According to DFT (r2SCAN), an O atom (bonded to 3 In and 1 Zn; 2.69 Å from the defect) at interstitial H (charge -1; as H on metal; nearest metals Zn at 1.7 Å, Zn at 1.7 Å, In at 2.5 Å, Ga at 3.0 Å and Zn at 3.2 Å) in amorphous InGaZnO_x (In/Ga/Zn molar ratio 2/1/1) (remark: such values missed their lab check; a learned potential made the glass; usually not the lowest form at this charge) has a C_Q(¹⁷O) of 1.12 MHz and a quadrupolar asymmetry parameter ηQ of 0.39.

According to LAK on r2SCAN geometries, an O atom (bonded to 1 In and 2 Ga; 3.67 Å from the defect) at interstitial H (charge -1; as a hydroxyl; nearest metals Ga at 2.3 Å, In at 2.5 Å, In at 2.8 Å, In at 3.1 Å and In at 3.4 Å) in a-In-Ga-O (cation ratio In:Ga = 1:1) (remark: such values missed their lab check; a learned potential made the glass; metals trap two of the electrons, and in HSE06 such forms are almost never as stable as charge +1; includes a lasting rearrangement of the glass) has a C_Q(¹⁷O) of 5.92 MHz.

At the DFT (r2SCAN) level, an O atom (bonded to 2 In and 2 Zn; 3.05 Å from the defect) at an O vacancy holding one H (charge +1; as H on metal; the missing O was bonded to 1 In, 1 Ga and 1 Zn; nearest metals Zn at 1.8 Å, Ga at 2.0 Å, In at 2.7 Å, Zn at 3.3 Å and Zn at 3.4 Å) in amorphous InGaZnO_x (In/Ga/Zn molar ratio 5/1/6) (remark: such values missed their lab check; a learned potential made the glass) shows a C_Q(¹⁷O) of 2.57 MHz and a quadrupolar asymmetry parameter ηQ of 0.42.

According to LAK on r2SCAN geometries, an O atom (neighbours Ga at 1.92 Å (which has 3 O), Zn at 2.09 Å (4 O), In at 2.22 Å (4 O), In at 2.25 Å (5 O); 2.49 Å from the defect) at an O vacancy holding one H (charge +1; as H on metal; the missing O was bonded to 2 In and 1 Ga; nearest metals Ga at 1.7 Å, In at 2.0 Å, In at 2.4 Å, Ga at 3.3 Å and Zn at 3.8 Å) in amorphous InGaZnO4 with a low mass density of 4.75 g cm⁻³ (remark: such values missed their lab check; a learned potential made the glass) has a C_Q(¹⁷O) of 2.95 MHz and a quadrupolar asymmetry parameter ηQ of 0.61.

At the HSE06 on r2SCAN geometries level, an O atom (bonded to 3 In; 3.03 Å from the defect) (the higher in coupling of 2 such) at an O vacancy (charge 0; the missing O was bonded to 4 In; nearest metals In at 1.6 Å, In at 1.8 Å, In at 2.2 Å, In at 2.5 Å and In at 3.6 Å) in a-In2O3 (remark: such values missed their lab check; a learned potential made the glass) shows a C_Q(¹⁷O) of 4.12 MHz.

According to DFT (r2SCAN), an O atom (bonded to 1 In, 1 Ga and 1 Zn; to 1 In, 2 Ga and 1 Zn without the defect; 2.45 Å from the defect) at an O vacancy holding one H (charge +1; as H on metal; the missing O was bonded to 1 In, 1 Ga and 1 Zn; nearest metals Ga at 2.0 Å, Zn at 2.0 Å, In at 2.2 Å, In at 3.2 Å and In at 3.3 Å) in amorphous InGaZnO_x (In/Ga/Zn molar ratio 4/2/3) (remark: such values missed their lab check; a learned potential made the glass; includes a lasting rearrangement of the glass) has a C_Q(¹⁷O) of 4.80 MHz and a quadrupolar asymmetry parameter ηQ of 0.27.

At the HSE06 on r2SCAN geometries level, an O atom (bonded to 3 Ga; 3.93 Å from the defect) at interstitial H (charge +1; as a hydroxyl; nearest metals Ga at 2.3 Å, Ga at 2.4 Å, Ga at 2.4 Å, Ga at 2.8 Å and Ga at 3.0 Å) in a-Ga2O3 (remark: such values missed their lab check; a learned potential made the glass) shows a C_Q(¹⁷O) of 6.99 MHz.

According to DFT (r2SCAN), an O atom (bonded to 4 Zn; 3.99 Å from the defect) at interstitial H (charge +1; as a hydroxyl; nearest metals Zn at 2.3 Å, Zn at 2.3 Å, Zn at 2.5 Å, Zn at 2.5 Å and In at 2.6 Å) in a-In-Zn-O (cation ratio In:Zn = 1:3) (remark: such values missed their lab check; a learned potential made the glass) has a C_Q(¹⁷O) of 3.14 MHz and a quadrupolar asymmetry parameter ηQ of 0.36.

According to HSE06 on r2SCAN geometries, an O atom (bonded to 1 Ga and 2 Zn; 3.42 Å from the defect) at an O vacancy (charge +2; the missing O was bonded to 4 Zn; nearest metals Zn at 2.4 Å, Zn at 2.5 Å, Zn at 2.5 Å, Zn at 2.7 Å and Zn at 3.6 Å) in a-Ga-Zn-O (cation ratio Ga:Zn = 1:5) (remark: such values missed their lab check; a learned potential made the glass) has a C_Q(¹⁷O) of 5.01 MHz.

According to HSE06 on r2SCAN geometries, an O atom (bonded to 3 Ga at 1.84 to 1.96 Å) in a-In-Ga-O (cation ratio In:Ga = 1:5) (pristine structure from quench run 2) (remark: such values missed their lab check; a learned potential made the glass) has a C_Q(¹⁷O) of 6.26 MHz.

According to DFT (r2SCAN), an O atom (bonded to 4 In; 2.95 Å from the defect) at an O vacancy holding one H (charge -1; as H on metal; the missing O was bonded to 2 In and 2 Zn; nearest metals In at 1.7 Å, Zn at 1.9 Å, Zn at 2.0 Å, Zn at 2.6 Å and Zn at 3.3 Å) in amorphous InGaZnO_x (In/Ga/Zn molar ratio 1/1/2) (remark: such values missed their lab check; a learned potential made the glass; it may ionize in a larger cell; metals trap two of the electrons, and in HSE06 such forms are almost never as stable as charge +1; includes a lasting rearrangement of the glass; the sign means little, as η is near 1) has a C_Q(¹⁷O) of -1.58 MHz and a quadrupolar asymmetry parameter ηQ of 0.93.

According to HSE06 on r2SCAN geometries, an O atom (bonded to 4 In; 3.32 Å from the defect) at interstitial H (charge +1; as a hydroxyl; nearest metals Zn at 2.5 Å, Zn at 2.5 Å, Zn at 2.5 Å, In at 2.6 Å and In at 2.7 Å) in amorphous InGaZnO_x (In/Ga/Zn molar ratio 2/1/2) (remark: such values missed their lab check; a learned potential made the glass; the structure isn't a minimum in HSE06) has a C_Q(¹⁷O) of -2.34 MHz.

According to DFT (r2SCAN), an O atom (bonded to 3 In and 1 Ga; 3.67 Å from the defect) at interstitial H (charge -1; as a hydroxyl; nearest metals In at 2.6 Å, In at 2.7 Å, In at 2.8 Å, In at 2.9 Å and In at 3.1 Å) in a-In-Ga-O (cation ratio In:Ga = 3:1) (remark: such values missed their lab check; a learned potential made the glass; it may ionize in a larger cell; metals trap two of the electrons, and in HSE06 such forms are almost never as stable as charge +1) has a C_Q(¹⁷O) of 3.45 MHz and a quadrupolar asymmetry parameter ηQ of 0.39.

At the HSE06 on r2SCAN geometries level, an O atom (bonded to 1 In, 1 Ga and 2 Zn; 2.84 Å from the defect) at an O vacancy (charge +2; the missing O was bonded to 1 In and 2 Ga; nearest metals In at 2.2 Å, Ga at 2.2 Å, Ga at 2.3 Å, In at 3.4 Å and Zn at 3.4 Å) in amorphous In-Ga-Zn oxide (In:Ga:Zn = 2:3:1) (remark: such values missed their lab check; a learned potential made the glass) shows a C_Q(¹⁷O) of -1.82 MHz.

At the LAK on r2SCAN geometries level, an O atom (bonded to 4 Zn; 3.14 Å from the defect) at interstitial H (charge -1; as a hydroxyl; nearest metals Zn at 2.5 Å, Zn at 2.6 Å, In at 2.7 Å, In at 2.8 Å and Zn at 2.9 Å) in amorphous InGaZnO_x (In/Ga/Zn molar ratio 1/1/4) (remark: such values missed their lab check; a learned potential made the glass; it may ionize in a larger cell; metals trap two of the electrons, and in HSE06 such forms are almost never as stable as charge +1; the sign means little, as η is near 1) shows a C_Q(¹⁷O) of 1.78 MHz.

According to HSE06 on r2SCAN geometries, an O atom (bonded to 4 In; 2.64 Å from the defect) at interstitial H (charge -1; as H on metal; nearest metals In at 1.8 Å, In at 2.0 Å, In at 2.8 Å, In at 3.0 Å and In at 3.4 Å) in amorphous In-Ga-Zn oxide (In:Ga:Zn = 3:1:2) (remark: such values missed their lab check; a learned potential made the glass; usually not the lowest form at this charge; includes a lasting rearrangement of the glass) has a C_Q(¹⁷O) of -1.13 MHz.

At the r2SCAN with semicore states level, an O atom (bonded to 2 In, 1 Ga and 1 Zn at 1.97 to 2.27 Å) in amorphous InGaZnO_x (In/Ga/Zn molar ratio 3/1/1) (pristine structure from quench run 1) (remark: such values missed their lab check; a learned potential made the glass) shows a C_Q(¹⁷O) of 1.10 MHz.

At the DFT (r2SCAN) level, an O atom (bonded to 2 In and 2 Ga; 3.85 Å from the defect) at interstitial H (charge -1; as H on metal; nearest metals In at 1.8 Å, In at 2.2 Å, Ga at 2.3 Å, In at 2.6 Å and Ga at 3.5 Å) in a-In-Ga-O (cation ratio In:Ga = 2:1) (remark: such values missed their lab check; a learned potential made the glass; usually not the lowest form at this charge) shows a C_Q(¹⁷O) of -3.16 MHz and a quadrupolar asymmetry parameter ηQ of 0.38.

According to HSE06 on r2SCAN geometries, an O atom (bonded to 2 In and 2 Ga at 2.07 to 2.14 Å) in a-In-Ga-O (cation ratio In:Ga = 1:2) (pristine structure from quench run 1) (remark: such values missed their lab check; a learned potential made the glass; the sign means little, as η is near 1) has a C_Q(¹⁷O) of -1.89 MHz.

At the LAK on r2SCAN geometries level, an O atom (bonded to 2 Ga and 2 Zn; 3.71 Å from the defect) at an O vacancy (charge +2; the missing O was bonded to 1 Ga and 2 Zn; nearest metals Zn at 2.5 Å, Zn at 2.5 Å, Ga at 2.9 Å, Ga at 3.1 Å and Ga at 3.4 Å) in a-Ga-Zn-O (cation ratio Ga:Zn = 1:2) (remark: such values missed their lab check; a learned potential made the glass; includes a lasting rearrangement of the glass; the sign means little, as η is near 1) shows a C_Q(¹⁷O) of 2.66 MHz.

At the LAK on r2SCAN geometries level, an O atom (bonded to 2 Ga and 1 Zn; 2.88 Å from the defect) at an O vacancy (charge 0; the missing O was bonded to 2 Ga and 1 Zn; nearest metals Zn at 1.6 Å, Ga at 1.6 Å, Ga at 1.6 Å, Ga at 3.1 Å and Ga at 3.3 Å) in amorphous In-Ga-Zn oxide (In:Ga:Zn = 1:2:1) (remark: such values missed their lab check; a learned potential made the glass) shows a C_Q(¹⁷O) of 4.88 MHz.

At the LAK on r2SCAN geometries level, an O atom (bonded to 1 In and 2 Ga; 3.53 Å from the defect) at an O vacancy (charge +2; the missing O was bonded to 1 In and 2 Ga; nearest metals Ga at 1.7 Å, Ga at 2.1 Å, In at 2.8 Å, Zn at 3.0 Å and Ga at 3.4 Å) in amorphous InGaZnO_x (In/Ga/Zn molar ratio 1/4/1) (remark: such values missed their lab check; a learned potential made the glass) shows a C_Q(¹⁷O) of 3.92 MHz.

According to DFT (r2SCAN), an O atom (bonded to 1 In and 3 Zn; 3.47 Å from the defect) at interstitial H (charge -1; as H on metal; nearest metals Zn at 1.6 Å, Zn at 1.7 Å, Zn at 2.7 Å, Zn at 2.7 Å and Zn at 2.8 Å) in a-In-Zn-O (cation ratio In:Zn = 1:5) (remark: such values missed their lab check; a learned potential made the glass; usually not the lowest form at this charge) has a C_Q(¹⁷O) of -2.29 MHz and a quadrupolar asymmetry parameter ηQ of 0.26.

At the HSE06 on r2SCAN geometries level, an O atom (bonded to 3 In and 1 Zn; 3.61 Å from the defect) at an O vacancy holding two H (charge 0; as two H on metals; the missing O was bonded to 2 In and 1 Zn; nearest metals Zn at 1.9 Å, In at 2.0 Å, In at 2.1 Å, In at 3.1 Å and In at 3.4 Å) in a-In-Zn-O (cation ratio In:Zn = 1:1) (remark: such values missed their lab check; a learned potential made the glass; includes a lasting rearrangement of the glass) shows a C_Q(¹⁷O) of 1.95 MHz.

According to LAK on r2SCAN geometries, an O atom (neighbours In at 2.04 Å (which has 5 O), In at 2.05 Å (5 O), In at 2.09 Å (4 O); 2.63 Å from the defect) at interstitial H (charge -1; as H on metal; nearest metals In at 1.9 Å, In at 2.3 Å, Zn at 2.6 Å, Zn at 2.9 Å and In at 3.2 Å) in a-In-Zn-O (cation ratio In:Zn = 5:1) (remark: such values missed their lab check; a learned potential made the glass; usually not the lowest form at this charge) has a C_Q(¹⁷O) of 4.57 MHz and a quadrupolar asymmetry parameter ηQ of 0.20.

According to LAK on r2SCAN geometries, an O atom (bonded to 2 In and 1 Ga; 3.64 Å from the defect) at interstitial H (charge -1; as H on metal; nearest metals In at 1.7 Å, Zn at 2.8 Å, In at 3.1 Å, Ga at 3.2 Å and Ga at 3.2 Å) in amorphous InGaZnO_x (In/Ga/Zn molar ratio 3/2/1) (remark: such values missed their lab check; a learned potential made the glass; usually not the lowest form at this charge) has a C_Q(¹⁷O) of 5.23 MHz.